Relaxed structures from a DFT study of an O vacancy near the interface of HfSiO4 on Si(001)

They can include metastable forms and reference structures, such as a clean host or a free molecule. Learned potentials proposed many of the starting structures, and made any amorphous part.

A reaction's end (H6Hf19O87Si123, charge +2), relaxed in r2SCAN:
235
Lattice="10.8885 0 0 0 10.8885 0 -1.2979 0.0441 32.6726" pbc="T T T"
O 9.24 1.454 0.128
O 1.211 3.96 0.051
O 3.591 6.833 0.054
Si 4.823 5.792 0.445
Si 0.252 5.239 0.457
Si 5.637 10.27 0.468
Si 8.097 2.522 0.624
Si 7.438 8.673 0.622
Si 10.344 0.375 0.683
Si 2.284 2.905 0.737
Si 2.556 7.942 0.728
Si 9.325 4.203 1.722
Si 6.485 1.264 1.772
Si 6.456 6.896 1.789
Si 3.844 4.168 1.903
Si 3.846 9.549 1.855
Si 9.195 9.592 1.878
Si 1.045 1.435 2.033
Si 1.107 6.744 2.059
Si 7.894 5.513 3.083
Si 2.47 0.022 3.223
Si 5.195 2.71 3.152
Si 10.565 8.197 3.217
Si 7.864 0.048 3.279
Si 10.583 2.869 3.279
Si 5.132 8.172 3.278
Si 2.51 5.449 3.384
Si 6.571 4.111 4.493
Si 3.811 1.407 4.574
Si 9.234 1.448 4.596
Si 9.199 6.841 4.562
Si 1.088 9.549 4.562
Si 6.507 9.555 4.618
Si 1.083 4.122 4.68
Si 3.831 6.848 4.692
Si 10.623 0.057 5.91
Si 7.887 2.794 5.947
Si 5.227 5.452 5.936
Si 5.152 0.046 5.957
Si 2.449 2.733 5.978
Si 10.585 5.513 5.958
Si 2.434 8.223 5.975
Si 7.872 8.192 5.962
Si 1.082 1.378 7.333
Si 6.529 1.416 7.293
Si 3.833 4.118 7.291
Si 9.246 4.138 7.33
Si 6.539 6.821 7.342
Si 1.07 6.864 7.312
Si 3.795 9.579 7.339
Si 9.262 9.578 7.272
Si 7.896 0.042 8.631
Si 2.462 5.496 8.631
Si 2.439 0.038 8.712
Si -0.279 2.762 8.678
Si 5.184 2.772 8.658
Si 7.899 5.48 8.717
Si -0.277 8.23 8.655
Si 5.162 8.198 8.684
Si 3.838 1.421 10.016
Si 9.222 1.395 10.026
Si 1.116 4.144 9.999
Si 3.794 6.833 10.049
Si 9.271 6.878 10.029
Si 6.556 9.57 10.016
Si 6.52 4.109 10.065
Si 1.068 9.551 10.058
Si -0.318 0.029 11.382
Si 5.205 0.062 11.363
Si 7.857 2.723 11.425
Si 2.505 2.812 11.352
Si -0.242 5.512 11.353
Si 5.166 5.482 11.424
Si 2.434 8.19 11.42
Si 7.908 8.216 11.401
Si 1.117 1.423 12.6
Si 9.264 4.145 12.659
Si 3.854 9.583 12.69
Si 6.494 1.37 12.849
Si 3.833 4.12 12.824
Si 1.073 6.827 12.806
Si 6.553 6.847 12.76
Si 9.215 9.587 12.808
Si 2.468 0.096 13.948
Si -0.227 2.774 13.919
Si 7.908 5.422 14.083
Si -0.301 8.216 14.145
Si 5.208 8.261 14.087
Si 5.153 2.744 14.249
Si 2.474 5.498 14.178
Si 7.836 10.889 14.245
Si 9.334 1.479 15.313
Si 1.169 9.643 15.318
Si 1.09 4.03 15.416
Si 3.666 1.368 15.523
Si 3.903 6.887 15.463
Si 9.137 6.899 15.492
Si 6.598 4.088 15.573
Si 6.48 9.492 15.701
Si -0.53 5.237 16.541
Si -0.099 0.214 16.606
Si 5.613 5.885 16.704
Si 2.69 8.488 16.666
Si 8.314 2.965 16.807
Si 2.029 2.443 16.903
Si 7.301 7.555 16.897
Si 4.791 10.7 16.86
O 0.907 1.288 17.434
O 9.283 4.261 17.351
O 3.683 9.57 17.586
H 10.012 10.305 17.589
H 0.266 5.754 17.774
O 1.73 7.758 17.772
O 5.339 0.718 18.132
O 8.183 2.03 18.113
H 5.218 5.539 18.092
O 2.387 3.01 18.384
O 7.613 7.521 18.524
H 9.323 5.233 18.878
Hf 0.608 7.16 19.179
O 3.161 0.656 19.624
Si 4.792 1.019 19.608
O 9.636 5.62 19.745
O -0.332 0.338 19.805
O 3.999 7.686 19.819
O 9.946 8.426 19.782
Hf 8.822 1.573 19.928
Hf 1.542 2.061 19.957
O 1.336 9.133 20.042
O -0.155 3.153 20.132
Hf 3.319 9.485 20.097
O 5.099 2.463 20.22
O 4.287 5.031 20.234
O 7.454 0.305 20.292
O 1.856 6.206 20.254
Hf 8.143 7.31 20.404
Si -0.164 9.741 20.448
O 8.259 3.476 20.504
O 5.167 10.566 20.545
Si 3.459 6.367 20.625
Si 9.652 4.181 20.767
Si 4.23 3.615 21.018
O 2.691 3.151 21.091
O 7.586 8.98 21.318
Si 6.594 10.348 21.501
O 7.005 6.2 21.64
O 1.391 0.919 21.874
O -0.441 9.761 22.026
O 9.343 1.545 22.063
O 3.123 9.751 22.104
O 9.986 4.758 22.218
O 3.592 6.705 22.173
O 9.294 7.307 22.257
O 4.896 3.873 22.509
O 5.703 9.211 22.616
O 6.908 0.566 22.673
Si 2.65 0.324 22.763
O 3.842 1.351 22.909
Si 8.057 1.634 23.118
Si 9.67 6.034 23.193
Hf 7.333 7.956 23.24
Hf -0.173 0.291 23.313
O 7.439 3.108 23.344
Hf 6.553 4.958 23.368
Hf 4.136 8.143 23.413
O 5.714 6.917 23.921
O 8.256 5.911 24.018
O 2.101 7.967 24.043
O 0.051 6.184 24.137
O 1.836 10.916 24.136
O 8.942 0.958 24.334
Hf 4.521 2.678 24.25
O 7.85 9.139 24.632
Si 1.342 6.794 24.889
O -0.242 9.951 24.94
O 5.649 1.299 25.012
O 5.623 4.343 25.144
O 2.432 5.625 25.181
O 3.978 9.231 25.181
O 2.958 3.083 25.357
Hf 1.757 9.399 25.782
Hf 8.876 10.304 25.83
Si 2.498 4.379 26.228
O 0.955 7.64 26.209
Si 5.906 1.089 26.58
Si 4.526 9.271 26.719
O 7.446 0.674 26.897
O -1.062 1.149 26.933
O 1.039 4.3 26.941
O 5.649 8.16 27.066
O 5.058 10.731 27.099
O 1.173 10.616 27.215
O 5.614 2.491 27.285
Hf 5.697 4.42 27.272
O 3.576 4.615 27.435
O 8.97 9.129 27.397
O 3.136 9.093 27.511
O 7.615 4.723 27.74
Si 0.199 0.781 27.827
O 1.131 2.021 28.38
Si 5.793 7.654 28.634
Hf 8.395 1.103 28.683
O 5.165 6.153 28.651
Hf 0.586 4.102 28.797
O 9.557 3.203 28.876
Si 8.469 8.876 28.912
O 3.539 0.852 29.046
Si 8.643 4.602 28.992
O 7.377 7.668 29.006
O -0.927 5.608 29.063
O -0.602 0.316 29.187
O 7.831 10.263 29.438
O 5.256 3.824 29.507
Si 2.312 1.701 29.567
O 1.616 5.722 29.644
O 4.9 8.591 29.575
Hf 3.658 5.058 29.727
Hf 3.347 9.805 29.717
O 7.148 2.075 29.768
O -1.085 8.515 29.822
O 2.405 3.313 29.885
O 1.62 8.785 29.937
O 7.717 4.548 30.329
Si 6.536 3.403 30.426
Hf 0.183 7.031 30.422
O 1.583 0.667 30.591
Hf 0.187 10.11 30.752
O 3.977 5.389 31.597
O 3.856 10.289 31.582
O -0.956 6.116 31.722
H 6.557 8.322 31.919
O 6.088 3.195 31.951
O -1.056 10.818 32.032
O 0.396 8.444 32.066
H 1.694 2.248 32.318

A reaction's end (H6Hf19O87Si123, charge +2), relaxed in r2SCAN:
235
Lattice="10.8885 0 0 0 10.8885 0 -1.2979 0.0441 32.6726" pbc="T T T"
O 9.233 1.442 0.129
O 1.202 3.948 0.051
O 3.584 6.824 0.055
Si 4.817 5.784 0.443
Si 0.248 5.233 0.452
Si 5.631 10.262 0.469
Si 8.093 2.514 0.623
Si 7.43 8.661 0.621
Si 10.339 0.363 0.681
Si 2.275 2.894 0.736
Si 2.55 7.935 0.726
Si 9.321 4.194 1.72
Si 6.479 1.255 1.77
Si 6.449 6.885 1.79
Si 3.837 4.157 1.899
Si 3.84 9.539 1.856
Si 9.188 9.579 1.875
Si 1.037 1.423 2.034
Si 1.101 6.735 2.056
Si 5.184 2.697 3.149
Si 7.885 5.499 3.082
Si 2.46 0.008 3.223
Si 10.555 8.182 3.215
Si 7.856 0.034 3.275
Si 10.574 2.857 3.278
Si 5.124 8.159 3.278
Si 2.501 5.436 3.379
Si 6.56 4.096 4.491
Si 3.801 1.393 4.572
Si 9.224 1.434 4.592
Si 9.189 6.826 4.56
Si 1.077 9.533 4.561
Si 6.499 9.542 4.616
Si 1.075 4.109 4.677
Si 3.821 6.834 4.687
Si 10.61 0.041 5.907
Si 7.875 2.775 5.943
Si 5.215 5.436 5.933
Si 5.142 0.03 5.954
Si 2.438 2.718 5.976
Si 10.574 5.496 5.956
Si 2.423 8.203 5.973
Si 7.861 8.176 5.959
Si 1.069 1.361 7.328
Si 6.518 1.399 7.292
Si 3.821 4.102 7.289
Si 9.235 4.117 7.324
Si 1.061 6.844 7.311
Si 6.526 6.804 7.337
Si 3.784 9.562 7.333
Si 9.25 9.562 7.271
Si 7.882 0.023 8.633
Si 2.446 5.47 8.635
Si -0.286 8.214 8.65
Si 2.425 0.019 8.704
Si -0.293 2.74 8.676
Si 5.171 2.755 8.654
Si 7.886 5.459 8.707
Si 5.148 8.179 8.68
Si 3.82 1.404 10.007
Si 9.21 1.374 10.029
Si 1.099 4.114 10.005
Si 3.778 6.814 10.044
Si 9.263 6.852 10.013
Si 6.538 9.55 10.015
Si 6.51 4.091 10.059
Si 1.056 9.538 10.054
Si -0.263 5.487 11.35
Si 5.181 0.048 11.356
Si 7.845 2.705 11.424
Si 2.485 2.774 11.36
Si 5.152 5.463 11.413
Si 2.416 8.171 11.414
Si 7.903 8.188 11.38
Si -0.329 10.898 11.388
Si 1.101 1.389 12.632
Si 9.25 4.122 12.668
Si 6.557 6.821 12.737
Si 3.831 9.569 12.684
Si 6.476 1.35 12.839
Si 3.82 4.096 12.806
Si 1.052 6.807 12.796
Si 9.203 9.55 12.797
Si -0.236 2.766 13.942
Si 2.44 0.04 13.991
Si 5.239 8.27 14.04
Si 7.882 5.395 14.088
Si 2.459 5.477 14.15
Si 5.132 2.726 14.236
Si -0.339 8.165 14.152
Si 7.819 10.854 14.215
Si 9.296 1.44 15.283
Si 1.082 4.052 15.432
Si 3.927 6.884 15.369
Si 1.098 9.588 15.37
Si 3.648 1.359 15.517
Si 9.096 6.864 15.514
Si 6.567 4.061 15.576
Si 6.474 9.482 15.694
Si -0.146 0.215 16.616
Si -0.573 5.209 16.579
Si 2.741 8.48 16.596
Si 5.589 5.883 16.687
Si 8.284 2.906 16.788
Si 4.791 10.707 16.843
Si 2.015 2.442 16.893
Si 7.274 7.554 16.921
O 9.3 4.139 17.266
O 0.883 1.294 17.384
O 3.677 9.554 17.533
H 9.967 10.342 17.626
H 0.201 5.788 17.815
H 2.535 6.649 17.827
O 1.968 7.437 17.765
O 5.324 0.712 18.125
O 8.146 1.987 18.102
H 5.105 5.55 18.052
O 2.381 2.999 18.374
O 7.576 7.548 18.541
Hf 0.466 7.101 19.295
O 3.162 0.661 19.635
Si 4.792 1.034 19.605
O 9.922 8.528 19.74
O -0.282 0.437 19.796
O 3.988 7.712 19.808
Hf 8.835 1.683 19.938
O 9.807 5.861 19.936
O 1.336 9.142 19.916
Hf 1.527 2.109 19.984
O -0.113 3.262 20.121
O 5.096 2.488 20.2
O 4.289 5.066 20.235
O 1.866 6.239 20.246
Hf 3.324 9.514 20.157
O 7.49 0.37 20.309
O 8.319 3.604 20.43
Hf 8.185 7.288 20.401
Si -0.137 9.814 20.39
O 5.192 10.588 20.541
Si 3.47 6.402 20.643
Si 9.701 4.358 20.701
Si 4.244 3.641 21.017
O 2.704 3.189 21.095
O 7.61 8.995 21.315
Si 6.636 10.368 21.484
O 7.024 6.216 21.65
O 1.404 0.977 21.893
O -0.365 9.799 21.976
O 9.348 1.573 22.063
O 3.101 9.785 22.124
O 3.589 6.747 22.182
O 9.952 4.749 22.256
O 9.296 7.355 22.314
O 4.914 3.9 22.501
O 5.703 9.217 22.601
O 6.926 0.559 22.689
Si 2.655 0.373 22.783
O 3.866 1.377 22.906
Si 8.066 1.643 23.12
Si 9.677 6.044 23.206
Hf 7.354 7.978 23.234
Hf -0.165 0.311 23.302
O 7.423 3.108 23.342
Hf 6.583 4.979 23.368
Hf 4.17 8.16 23.442
O 5.727 6.93 23.927
O 8.263 5.93 24.043
O 0.068 6.196 24.144
O 2.119 7.987 24.058
O 1.838 0.071 24.151
Hf 4.552 2.703 24.249
O 8.957 0.974 24.334
O 7.837 9.166 24.638
Si 1.353 6.811 24.897
O -0.236 9.956 24.919
O 5.649 1.304 25.019
O 5.641 4.361 25.148
O 2.449 5.647 25.193
O 3.989 9.268 25.189
O 2.982 3.104 25.347
Hf 1.763 9.415 25.78
Hf 8.887 10.314 25.823
Si 2.512 4.391 26.226
O 0.962 7.658 26.215
Si 5.915 1.101 26.584
Si 4.533 9.292 26.729
O 7.455 0.683 26.892
O -1.056 1.161 26.934
O 1.052 4.303 26.936
O 5.65 8.172 27.067
O 5.071 10.746 27.12
O 1.169 10.619 27.219
O 5.631 2.505 27.288
Hf 5.709 4.433 27.269
O 3.586 4.62 27.44
O 8.98 9.139 27.393
O 3.142 9.109 27.515
O 7.624 4.734 27.744
Si 0.202 0.789 27.829
O 1.137 2.026 28.381
Si 5.797 7.663 28.634
Hf 8.399 1.109 28.68
O 5.172 6.161 28.651
Hf 0.594 4.107 28.791
O 9.564 3.21 28.877
Si 8.475 8.883 28.906
Si 8.65 4.608 28.996
O 7.382 7.676 29.001
O 3.544 0.858 29.054
O -0.92 5.615 29.063
O -0.599 0.324 29.189
O 7.835 10.268 29.434
O 5.263 3.831 29.511
Si 2.315 1.706 29.571
O 1.622 5.727 29.641
O 4.904 8.597 29.578
Hf 3.665 5.061 29.722
Hf 3.348 9.808 29.715
O 7.156 2.08 29.77
O -1.082 8.519 29.819
O 2.408 3.319 29.888
O 1.621 8.787 29.938
O 7.725 4.551 30.334
Si 6.542 3.407 30.427
Hf 0.185 7.032 30.417
O 1.583 0.67 30.591
Hf 0.188 10.111 30.749
O 3.978 5.388 31.597
O 3.851 10.286 31.585
O -0.951 6.112 31.72
H 6.548 8.309 31.919
O 6.091 3.194 31.951
O -1.057 10.812 32.033
O 0.395 8.443 32.065
H 1.684 2.235 32.318

A reaction's end (H6Hf19O87Si123, charge +2), relaxed in r2SCAN:
235
Lattice="10.8885 0 0 0 10.8885 0 -1.2979 0.0441 32.6726" pbc="T T T"
O 9.213 1.423 0.129
O 1.175 3.931 0.051
O 3.563 6.808 0.057
Si 0.234 5.226 0.445
Si 4.801 5.773 0.443
Si 5.619 10.25 0.48
Si 8.079 2.502 0.619
Si 7.409 8.641 0.626
Si 10.323 0.347 0.677
Si 2.249 2.878 0.735
Si 2.536 7.924 0.731
Si 9.303 4.182 1.717
Si 6.462 1.244 1.769
Si 6.425 6.868 1.797
Si 3.815 4.141 1.893
Si 3.823 9.524 1.862
Si 9.169 9.562 1.87
Si 1.013 1.408 2.036
Si 1.081 6.721 2.055
Si 5.157 2.677 3.145
Si 7.86 5.476 3.081
Si 10.529 8.161 3.212
Si 2.433 10.876 3.223
Si 7.833 0.015 3.27
Si 10.547 2.839 3.276
Si 5.098 8.139 3.284
Si 2.476 5.415 3.376
Si 6.53 4.073 4.487
Si 3.773 1.372 4.568
Si 9.195 1.413 4.589
Si 9.162 6.804 4.557
Si 1.047 9.511 4.557
Si 6.473 9.522 4.613
Si 1.048 4.089 4.674
Si 3.791 6.811 4.688
Si 10.577 0.015 5.902
Si 7.839 2.748 5.938
Si 5.182 5.409 5.93
Si 5.109 10.894 5.949
Si 2.405 2.693 5.97
Si 10.544 5.472 5.953
Si 2.387 8.179 5.969
Si 7.829 8.151 5.954
Si 1.033 1.335 7.319
Si 6.481 1.372 7.288
Si 3.786 4.073 7.285
Si 9.198 4.092 7.315
Si 1.027 6.819 7.311
Si 6.492 6.777 7.331
Si 3.747 9.537 7.327
Si 9.215 9.535 7.266
Si 2.415 5.444 8.63
Si -0.333 8.179 8.647
Si 7.842 10.88 8.625
Si -0.334 2.713 8.662
Si 5.128 2.72 8.651
Si 7.846 5.426 8.7
Si 5.108 8.149 8.671
Si 2.383 10.878 8.696
Si 9.166 1.349 10.012
Si 3.774 1.37 10.006
Si 1.056 4.089 9.987
Si 6.466 4.059 10.049
Si 3.747 6.787 10.044
Si 9.211 6.819 10.014
Si 1.011 9.504 10.041
Si 6.492 9.519 10.006
Si 2.436 2.755 11.342
Si -0.304 5.454 11.34
Si 7.79 2.666 11.41
Si 5.119 5.425 11.417
Si 2.372 8.141 11.405
Si 7.841 8.149 11.381
Si -0.383 10.863 11.362
Si 5.131 10.89 11.351
Si 1.061 1.347 12.59
Si 9.208 4.076 12.646
Si 3.791 9.518 12.687
Si 6.419 1.312 12.825
Si 3.769 4.069 12.799
Si 1.013 6.77 12.783
Si 6.496 6.796 12.768
Si 9.143 9.522 12.771
Si -0.31 2.679 13.902
Si 2.398 0.019 13.951
Si 7.85 5.336 14.097
Si -0.363 8.165 14.106
Si 5.124 8.19 14.1
Si 5.075 2.69 14.22
Si 2.424 5.458 14.152
Si 7.736 10.795 14.198
Si 9.219 1.363 15.262
Si 1.084 9.568 15.318
Si 1.039 3.989 15.36
Si 3.587 1.328 15.5
Si 3.812 6.836 15.499
Si 9.023 6.957 15.496
Si 6.501 4.019 15.57
Si 6.372 9.449 15.695
Si 10.097 5.092 16.18
Si -0.201 0.146 16.572
Si 5.541 5.827 16.718
Si 2.564 8.42 16.717
Si 8.203 2.827 16.757
Si 1.944 2.387 16.873
Si 7.185 7.545 16.935
Si 4.685 10.663 16.862
O 9.22 4.118 17.118
O 0.813 1.248 17.31
O 3.571 9.542 17.572
H 9.946 10.283 17.616
O 1.563 7.675 17.782
H 1.025 5.378 17.985
O 5.278 0.689 18.109
O 8.144 1.981 18.115
H 5.15 5.457 18.098
O 2.33 2.93 18.35
O 7.559 7.579 18.53
H 1.155 5.001 18.627
Hf 0.601 7.201 19.387
Si 4.806 1.049 19.605
O 3.177 0.68 19.674
O -0.238 0.481 19.826
O 9.845 5.899 19.836
O 4.034 7.753 19.817
O 9.954 8.589 19.771
Hf 8.873 1.725 19.95
Hf 1.545 2.11 20.035
O -0.076 3.3 20.082
O 1.364 9.193 20.1
O 5.12 2.512 20.174
O 4.325 5.092 20.227
Hf 3.355 9.538 20.196
O 7.535 0.409 20.32
O 8.359 3.655 20.39
O 1.929 6.329 20.448
Hf 8.241 7.329 20.369
Si -0.135 9.863 20.455
Si 9.742 4.419 20.636
O 5.232 10.622 20.551
Si 3.551 6.444 20.675
Si 4.285 3.669 21.01
O 2.742 3.219 21.09
O 7.648 9.027 21.296
Si 6.681 10.405 21.492
O 7.081 6.262 21.642
O 1.444 0.995 21.93
O -0.417 9.879 22.033
O 9.385 1.647 22.076
O -0.875 4.799 22.19
O 3.788 6.774 22.209
O 3.177 9.82 22.175
O 9.365 7.388 22.28
O 4.964 3.927 22.489
O 5.774 9.265 22.619
O 6.972 0.605 22.693
Si 2.706 0.399 22.82
O 3.901 1.423 22.917
Si 8.102 1.695 23.13
Si 9.742 6.073 23.166
Hf 7.433 8.016 23.215
Hf -0.129 0.378 23.344
O 7.448 3.154 23.355
Hf 6.624 5.039 23.358
Hf 4.255 8.207 23.47
O 8.335 5.953 24.01
O 5.827 6.985 23.964
O 0.134 6.218 24.105
O 2.192 8.008 24.054
O 1.885 0.108 24.187
Hf 4.612 2.743 24.251
O 8.99 1.028 24.35
O 7.906 9.203 24.624
Si 1.407 6.835 24.877
O -0.194 10.007 24.947
O 5.685 1.324 25.024
O 5.677 4.411 25.149
O 2.489 5.665 25.197
O 4.027 9.314 25.215
O 3.032 3.127 25.346
Hf 1.798 9.441 25.788
Hf 8.917 10.349 25.834
Si 2.545 4.407 26.225
O 0.994 7.679 26.192
Si 5.943 1.133 26.592
Si 4.567 9.33 26.752
O 7.484 0.715 26.902
O -1.023 1.181 26.948
O 1.082 4.308 26.932
O 5.684 8.21 27.087
O 5.099 10.786 27.146
O 5.656 2.543 27.283
Hf 5.735 4.47 27.262
O 1.195 10.616 27.252
O 3.609 4.64 27.448
O 8.994 9.163 27.397
O 3.175 9.13 27.535
Si 0.228 0.796 27.846
O 7.648 4.756 27.754
O 1.162 2.036 28.391
Si 5.819 7.686 28.649
Hf 8.423 1.127 28.691
O 5.192 6.185 28.654
Hf 0.616 4.118 28.787
O 9.584 3.223 28.887
Si 8.494 8.902 28.911
Si 8.669 4.62 29.007
O 7.404 7.693 29.017
O 3.567 0.872 29.078
O -0.9 5.627 29.067
O -0.581 0.338 29.203
O 7.855 10.285 29.444
O 5.28 3.852 29.513
Si 2.334 1.719 29.586
O 1.637 5.739 29.637
O 4.924 8.614 29.598
Hf 3.682 5.075 29.718
Hf 3.358 9.816 29.721
O 7.169 2.093 29.772
O -1.061 8.531 29.819
O 2.425 3.333 29.898
O 1.634 8.79 29.951
O 7.742 4.559 30.345
Si 6.554 3.419 30.429
Hf 0.197 7.037 30.419
O 1.597 0.677 30.599
Hf 0.202 10.117 30.758
O 3.979 5.392 31.601
O 3.844 10.282 31.598
O -0.946 6.11 31.719
O 6.09 3.195 31.949
H 6.519 8.284 31.924
O -1.06 10.807 32.034
O 0.39 8.445 32.072
H 1.656 2.216 32.319

A reaction's end (H6Hf19O87Si123, charge +2), relaxed in r2SCAN:
235
Lattice="10.8885 0 0 0 10.8885 0 -1.2979 0.0441 32.6726" pbc="T T T"
O 9.229 1.442 0.126
O 1.198 3.953 0.052
O 3.578 6.823 0.054
Si 0.242 5.235 0.458
Si 4.812 5.786 0.452
Si 5.629 10.263 0.475
Si 8.088 2.511 0.623
Si 7.426 8.661 0.628
Si 10.336 0.364 0.68
Si 2.27 2.898 0.74
Si 2.547 7.936 0.731
Si 9.313 4.194 1.723
Si 6.475 1.257 1.776
Si 6.442 6.887 1.799
Si 3.831 4.159 1.907
Si 3.836 9.541 1.86
Si 9.185 9.582 1.879
Si 1.031 1.425 2.035
Si 1.096 6.738 2.061
Si 7.88 5.499 3.089
Si 2.455 0.011 3.227
Si 5.18 2.699 3.156
Si 10.55 8.185 3.222
Si 7.852 0.036 3.281
Si 10.568 2.857 3.282
Si 5.117 8.162 3.287
Si 2.495 5.439 3.388
Si 6.555 4.098 4.499
Si 3.795 1.394 4.579
Si 9.219 1.436 4.601
Si 9.184 6.828 4.567
Si 1.072 9.537 4.568
Si 6.493 9.544 4.623
Si 1.068 4.111 4.683
Si 3.814 6.837 4.699
Si 10.606 0.043 5.916
Si 5.21 5.438 5.942
Si 5.135 0.033 5.963
Si 2.432 2.72 5.983
Si 7.869 2.778 5.952
Si 10.569 5.498 5.965
Si 2.415 8.209 5.983
Si 7.855 8.178 5.967
Si 1.064 1.365 7.338
Si 6.51 1.402 7.3
Si 3.815 4.103 7.298
Si 9.229 4.121 7.335
Si 1.052 6.849 7.321
Si 6.521 6.806 7.348
Si 3.777 9.565 7.345
Si 9.245 9.564 7.28
Si 7.876 0.026 8.639
Si 2.444 5.479 8.64
Si 2.418 0.022 8.718
Si -0.298 2.745 8.687
Si 5.165 2.756 8.667
Si 7.881 5.462 8.722
Si -0.299 8.214 8.665
Si 5.142 8.181 8.691
Si 3.817 1.404 10.024
Si 9.203 1.377 10.035
Si 1.095 4.128 10.008
Si 9.249 6.856 10.038
Si 6.535 9.552 10.023
Si 6.502 4.093 10.073
Si 3.776 6.816 10.058
Si 1.047 9.537 10.066
Si 5.183 0.042 11.369
Si 7.84 2.707 11.435
Si 2.481 2.794 11.36
Si -0.262 5.495 11.366
Si 5.149 5.466 11.433
Si 2.41 8.171 11.427
Si 7.881 8.189 11.408
Si -0.342 10.897 11.395
Si 1.089 1.409 12.611
Si 9.245 4.129 12.675
Si 3.831 9.561 12.695
Si 3.812 4.104 12.826
Si 1.052 6.813 12.82
Si 6.53 6.828 12.781
Si 9.19 9.551 12.815
Si 6.476 1.349 12.851
Si 2.438 0.07 13.949
Si -0.248 2.76 13.941
Si 7.894 5.407 14.106
Si 5.173 8.24 14.105
Si 5.135 2.728 14.244
Si 2.459 5.483 14.185
Si -0.332 8.188 14.17
Si 7.806 10.849 14.241
Si 9.304 1.43 15.298
Si 1.14 9.626 15.331
Si 1.069 4.04 15.427
Si 3.644 1.349 15.505
Si 3.87 6.869 15.495
Si 9.121 6.872 15.542
Si 6.578 4.061 15.575
Si 6.445 9.469 15.713
Si -0.115 0.212 16.617
Si -0.553 5.201 16.612
Si 5.601 5.862 16.708
Si 2.635 8.465 16.698
Si 8.29 2.906 16.785
Si 2.026 2.441 16.88
Si 7.275 7.545 16.922
Si 4.748 10.685 16.855
O 9.299 4.136 17.283
O 0.892 1.302 17.436
O 3.626 9.574 17.598
H 10.011 10.322 17.625
H 0.261 5.703 17.841
O 1.631 7.753 17.793
O 5.298 0.728 18.115
O 8.151 1.978 18.1
H 5.206 5.494 18.087
O 2.42 2.983 18.367
O 7.578 7.544 18.549
Hf 0.491 7.167 19.207
Si 4.795 1.005 19.606
O 3.956 7.671 19.625
O 3.161 0.633 19.668
O 9.944 8.545 19.712
O -0.237 0.421 19.809
Hf 8.849 1.666 19.917
Hf 1.511 2.058 19.918
O 9.832 5.862 19.924
O -0.069 3.289 20.104
O 1.353 9.085 20.114
Hf 3.338 9.482 20.127
O 5.091 2.439 20.25
O 4.428 5.032 20.236
O 1.972 5.997 20.181
O 7.514 0.351 20.293
O 8.338 3.588 20.406
H 1.824 5.054 20.425
Hf 8.212 7.271 20.386
Si -0.132 9.803 20.439
Si 3.635 6.39 20.538
O 5.217 10.546 20.51
Si 9.707 4.361 20.673
O 2.667 3.289 21.015
Si 4.251 3.613 21.031
O 7.632 8.981 21.305
Si 6.659 10.355 21.469
O 7.037 6.209 21.638
O 1.414 0.99 21.876
O 3.625 6.861 22.043
O -0.435 9.823 22.009
O 9.358 1.595 22.052
O 3.157 9.815 22.116
O 9.967 4.742 22.234
O 9.314 7.348 22.308
O 4.885 3.909 22.522
O 5.733 9.224 22.594
O 6.938 0.561 22.664
Si 2.673 0.389 22.761
O 3.853 1.434 22.88
Si 8.07 1.649 23.1
Si 9.687 6.032 23.193
Hf 7.373 7.973 23.219
Hf -0.156 0.345 23.306
O 7.413 3.108 23.323
Hf 6.583 4.978 23.364
Hf 4.185 8.191 23.425
O 5.72 6.93 23.894
O 8.272 5.919 24.03
O 2.145 7.97 24.029
O 1.858 0.076 24.13
O 0.086 6.184 24.122
O 8.957 0.988 24.323
Hf 4.553 2.706 24.275
O 7.857 9.158 24.625
Si 1.364 6.811 24.88
O -0.224 9.986 24.919
O 5.634 1.274 25.012
O 5.646 4.363 25.146
O 2.453 5.644 25.189
O 4.003 9.282 25.176
O 2.975 3.102 25.361
Hf 1.772 9.428 25.764
Hf 8.89 10.323 25.814
Si 2.509 4.396 26.233
O 0.961 7.672 26.183
Si 5.912 1.09 26.581
Si 4.536 9.284 26.723
O 7.46 0.696 26.883
O -1.048 1.165 26.928
O 1.049 4.313 26.942
O 5.645 8.153 27.053
O 5.088 10.729 27.132
O 1.19 10.639 27.197
O 5.607 2.501 27.264
Hf 5.706 4.43 27.281
O 3.585 4.63 27.442
O 8.985 9.148 27.382
O 3.137 9.103 27.495
O 7.624 4.721 27.746
Si 0.212 0.793 27.821
O 1.14 2.031 28.382
Si 5.801 7.661 28.626
Hf 8.409 1.11 28.675
O 5.178 6.159 28.66
Hf 0.595 4.109 28.799
O 9.567 3.204 28.883
Si 8.483 8.886 28.897
Si 8.651 4.6 29.001
O 7.388 7.679 28.985
O 3.543 0.86 29.052
O -0.922 5.609 29.067
O -0.588 0.316 29.176
O 7.843 10.27 29.427
O 5.261 3.827 29.503
Si 2.316 1.709 29.574
O 1.622 5.729 29.647
O 4.91 8.604 29.561
Hf 3.664 5.064 29.733
Hf 3.355 9.812 29.72
O 7.151 2.078 29.751
O -1.076 8.518 29.811
O 2.411 3.321 29.891
O 1.628 8.795 29.937
O 7.722 4.544 30.336
Si 6.539 3.399 30.423
Hf 0.184 7.033 30.428
O 1.584 0.677 30.596
Hf 0.192 10.115 30.751
O 3.977 5.387 31.605
O 3.855 10.285 31.586
O -0.957 6.115 31.724
O 6.084 3.182 31.944
H 6.539 8.308 31.925
O -1.062 10.814 32.026
O 0.395 8.445 32.064
H 1.681 2.243 32.322
